Simulation summary

revTPSS gives A15 triniobium aluminide [Pm-3n] a spin moment per Nb atom of 0.00 Bohr magnetons.
vdW-DF3-opt2 predicts that GaNb4S8 [F-43m] has a spin moment per Nb atom of 0.00 Bohr magnetons.
PBE0 predicts that C14 Laves phase NbFe2 has a spin moment per Nb atom of 0.70 Bohr magnetons and a spin moment per Fe atom of 3.09 Bohr magnetons.
vdW-DF-cx gives C14 NbMn2 a spin moment per Nb atom of 0.01 Bohr magnetons and a spin moment per Mn atom of 0.57 Bohr magnetons.
HSEsol predicts that cubic Laves phase NbCo2 has a spin moment per Nb atom of 0.00 Bohr magnetons and a spin moment per Co atom of 1.91 Bohr magnetons.
PBE0 gives A15 Nb3Au a spin moment per Nb atom of 0.18 Bohr magnetons.